Simulation summary

Formula & Space group & Case & Theory & Remark & Result \\
\hline
Ag5Al4 intermetallic & I4/mmm & (110) surface, 12.3 Å thick & vdW-DF-cx & doubtful & DOS within ~0.2 eV of E_F 0.307 states/eV per atom \\
IrRhNi2Al4 & P4/mmm & (110) surface, 4.1 Å film & PET-OMat-S (machine-learned potential) & - & surface formation energy 1.71 J m-2 \\
ordered In0.375Ga0.625Se & P3m1 & neutral Se vacancy (site 8 of 8), supercell size: 64 atoms & r²SCAN+D3(BJ) & - & theoretical widest band gap in the vicinity of the Fermi level 0.594 eV; theoretical electronic gap between occupied and empty levels 0.594 eV \\
Tl2ZrBr6 (thallium zirconium bromide) & C2/m & - & HSE12 & - & theoretical E_gap 4.01 eV \\
Ti2Ag3 & P4/nmm & (100) surface, 8.3 Å film & r2SCAN meta-GGA & - & mean nearest-neighbour distance 2.776 angstrom; separation of the film's two opposite outermost atomic planes 6.995 angstrom; closest atom–atom distance 2.668 angstrom \\
hexagonal CdTe & - & Ga replacing Cd, 1-in-18 replacement & DFT (PBEsol) & doubtful & total spin magnetic moment of the cell 0.250 Bohr magnetons; highest spin moment of any atom 0.054 Bohr magnetons \\
Ti4CrAlN2 (titanium chromium aluminum nitride) & P-6m2 & neutral Cr on the Al site, supercell size: 32 atoms & HSE12s & - & highest spin moment of any atom 3.851 Bohr magnetons \\
Ba2In2O5 (barium indium oxide) & C2/m & - & SCAN+rVV10 & doubtful: it includes the strain energy of another functional's geometry & heat of formation -2.34 eV per atom \\